When F on O's site next to Ti on Mg's site in MgO [Fm-3m] (charge +1, spin 1, about C4v symmetry) is calculated with DD-PBE0 on HSE06 geometries, the net spin on all the F atoms is 0.05 electrons, the net spin on all the Mg atoms is 0.05 electrons, the net spin on all the O atoms is 0.20 electrons and the net spin on all the Ti atoms is 1.70 electrons.

We ran HSE on a defect pair of F replacing O and Si replacing Zr (FO–SiZr) in baddeleyite (ZrO2) (charge 0, spin 1/2, on the O site with 4 Zr at a mean 2.21 Å, about C1 symmetry) (remark: this charge is never the stable one) and found that its net spin on all the F atoms is 0.05 electrons, its net spin on all the O atoms is 0.30 electrons, its net spin on all the Si atoms is 0.61 electrons and its net spin on all the Zr atoms is 0.04 electrons.

When F on O's site next to La on Zr's site in HfZrO4 [Pc] (polar orthorhombic phase, Hf and Zr in alternate (001) planes, charge +1, spin 1/2, on the O site with 2 Hf and 1 Zr at a mean 2.11 Å, about C1 symmetry) is calculated with r²SCAN on HSE06 geometries (remark: a lower, rearranged state exists), the net spin on all the F atoms is 0.00 electrons, the net spin on all the Hf atoms is -0.01 electrons, the net spin on all the La atoms is 0.03 electrons, the net spin on all the O atoms is 0.99 electrons and the net spin on all the Zr atoms is -0.02 electrons.

When a defect pair of F replacing O and N replacing O (FO–NO) in bixbyite Y2O3 (charge -1, spin 1/2, about C1 symmetry) is calculated with PBEsol on HSE06 geometries (remark: this charge is never the stable one), the net spin on all the F atoms is 0.09 electrons, the net spin on all the N atoms is 0.00 electrons, the net spin on all the O atoms is 0.36 electrons and the net spin on all the Y atoms is 0.56 electrons.

When a defect pair of F replacing N and In replacing Ga (FN–InGa) in wurtzite GaN (charge +1, spin 1/2, about Cs symmetry) is calculated with HSE (remark: this charge is never the stable one), the net spin on all the F atoms is 0.14 electrons, the net spin on all the Ga atoms is 0.16 electrons, the net spin on all the In atoms is 0.32 electrons and the net spin on all the N atoms is 0.38 electrons.

When a defect pair of F replacing O and In replacing Hf (FO–InHf) in monoclinic HfO2 (charge -1, spin 1/2, on the O site with 3 Hf at a mean 2.08 Å, about C1 symmetry) is calculated with HSE (remark: this charge is never the stable one), the net spin on all the F atoms is 0.06 electrons, the net spin on all the Hf atoms is 0.14 electrons, the net spin on all the In atoms is 0.41 electrons and the net spin on all the O atoms is 0.39 electrons.